Calculated properties

SiCH3 on Co/Si-terminated CoSi(100) in the presence of preadsorbed oxygen (7.7 × 10¹⁴ atoms/cm²), surface cell area 1.17 nm²; rev-vdW-DF2 (remark: the surface itself rearranges; the layer rearranges into a lower form than its reference); nearest-neighbour Si_ads–Co_surf distance 2.21 Å; nearest-neighbor distance from adsorbate Si to surface Si 2.30 Å; C–H bond distance in the adsorbate 1.10 Å; C–Si bond distance in the adsorbate 1.86 Å
SiClF2* on Si-terminated CoSi2(111); rev-vdW-DF2; nearest-neighbour Si_ads–Co_surf distance 2.29 Å; nearest-neighbor distance from adsorbate Si to surface Si 2.90 Å; F–Si bond distance in the adsorbate 1.62 Å; Si–Cl bond distance in the adsorbate 2.09 Å
SiH3(NEt2) adsorbed on bare Co(0001), intact molecule, surface coverage 1.19 nm^-2; r²SCAN+rVV10 (remark: partly dissociated, with a bond stretched by over 18%; at best metastable, as a reacted form is lower in r2SCAN+rVV10); shortest interfacial Si-Co bond, adsorbate Si to substrate Co 2.24 Å; shortest interfacial N-Co bond, adsorbate N to substrate Co 2.21 Å; shortest interfacial H-Co bond, adsorbate H to substrate Co 1.56 Å; maximum change in Si–H bond length upon adsorption 0.295 Å; maximum change in Si–N bond length upon adsorption 0.088 Å; maximum change in C–N bond length upon adsorption 0.028 Å